Calculated properties

Q: What does r2SCAN meta-GGA give for Sc2PaMoO8 (space group Cmmm)?
A: The shortest Mo–O bond length is 1.90 Å, the shortest Sc–O bond length is 2.09 Å and the shortest Pa–O bond length is 2.10 Å.

Q: What does r2SCAN meta-GGA give for PdIn4 (space group P4/mmm)?
A: The shortest Pd–In bond length is 2.76 Å.

Task: estimate the r2SCAN meta-GGA result for Ta8Fe (space group I4/mmm).
Answer: shortest Ta–Fe bond length 2.76 Å and shortest Ta–Ta bond length 2.82 Å

Q: What does r²SCAN+rVV10 give for Ba5Sb2 (space group C2/c)?
A: The shortest Ba–Sb bond length is 3.49 Å.

Task: estimate the r2SCAN meta-GGA result for Zr2SeS2 (space group C2/m).
Answer: shortest Zr–S bond length 2.52 Å and shortest Zr–Se bond length 2.66 Å

Task: estimate the r²SCAN+U result for Ra2HoCu2CoO7 (space group Pmmm).
Answer: shortest Co–O bond length 1.80 Å, shortest Cu–O bond length 1.94 Å, shortest Ho–O bond length 2.39 Å and shortest Ra–O bond length 2.78 Å

Task: estimate the r2SCAN meta-GGA result for Ag13Al2 (space group P-1).
Answer: shortest Ag–Al bond length 2.80 Å and shortest Ag–Ag bond length 2.82 Å

Task: estimate the r2SCAN meta-GGA result for Mg2Ta2Ir3 (space group R-3m).
Answer: shortest Ta–Ir bond length 2.61 Å and shortest Mg–Ir bond length 2.81 Å